Simulation summary

PET-OMat-S (machine-learned potential) predicts that Cd4MgSe4Te (Imm2) has a formation enthalpy of -0.69 eV atom⁻¹.